Computed values

- tetragonal CoFeMn$_{14}$ (space group P4/mmm): PBEsol+DMFT maximum PM-phase persistent d-shell moment 0.684 Bohr magnetons, largest instantaneous d-shell moment m$_{inst}$ 2.147 Bohr magnetons
- MnBiS2Br (space group C2/m), (1 0 0) face, film thickness 12.5 Å: PBEsol+DMFT (remark: not the ground state) maximum PM-phase persistent d-shell moment 4.840 Bohr magnetons, largest instantaneous d-shell moment m$_{inst}$ 4.856 Bohr magnetons
- tetragonal Al$_{3}$Co$_{2}$Pd (space group P4/mmm): PBEsol+DMFT maximum PM-phase persistent d-shell moment 0.123 Bohr magnetons, largest instantaneous d-shell moment m$_{inst}$ 1.322 Bohr magnetons, QP mass enhancement 1.226
- tetragonal As$_{4}$Ca$_{2}$MnPd$_{3}$ (space group P$\bar{4}$m2): PBEsol+DMFT maximum PM-phase persistent d-shell moment 3.668 Bohr magnetons, largest instantaneous d-shell moment m$_{inst}$ 3.802 Bohr magnetons
- monoclinic FeKO$_{6}$Ti$_{2}$ (space group C2/c), N substituting for O (site 3 of 3), 1/24 substitution: PBEsol+DMFT (remark: not the ground state) maximum PM-phase persistent d-shell moment 4.608 Bohr magnetons, largest instantaneous d-shell moment m$_{inst}$ 4.647 Bohr magnetons
- orthorhombic NiO$_{4}$Te (space group Imma), neutral interstitial Li, 24-atom simulation cell: PBEsol+DMFT (remark: not the ground state) maximum PM-phase persistent d-shell moment 1.882 Bohr magnetons, largest instantaneous d-shell moment m$_{inst}$ 1.919 Bohr magnetons
- hexagonal As$_{4}$Mn$_{7}$ (space group P$\bar{6}$m2): PBEsol+DMFT maximum PM-phase persistent d-shell moment 3.892 Bohr magnetons, largest instantaneous d-shell moment m$_{inst}$ 3.986 Bohr magnetons
- tetragonal Ca$_{2}$Ga$_{3}$MnPt$_{4}$ (space group P$\bar{4}$m2), neutral interstitial N, 30-atom simulation cell: PBEsol+DMFT maximum PM-phase persistent d-shell moment 3.789 Bohr magnetons, largest instantaneous d-shell moment m$_{inst}$ 3.902 Bohr magnetons
- monoclinic Hf$_{2}$N$_{4}$NbV (space group Cm): PBEsol+DMFT maximum PM-phase persistent d-shell moment 0.437 Bohr magnetons, largest instantaneous d-shell moment m$_{inst}$ 1.770 Bohr magnetons, QP mass enhancement 1.476
- cubic Br$_{6}$K$_{2}$V (space group Fm$\bar{3}$m): PBEsol+DMFT maximum PM-phase persistent d-shell moment 1.125 Bohr magnetons, largest instantaneous d-shell moment m$_{inst}$ 1.756 Bohr magnetons
- monoclinic LaMoO$_{4}$(010) surface (space group C2/c), 5.7-Å-thick slab: PBEsol+DMFT maximum PM-phase persistent d-shell moment 0.836 Bohr magnetons, largest instantaneous d-shell moment m$_{inst}$ 1.639 Bohr magnetons
- VW5N6 (space group P-6m2): PBEsol+DMFT maximum PM-phase persistent d-shell moment 0.169 Bohr magnetons, largest instantaneous d-shell moment m$_{inst}$ 1.730 Bohr magnetons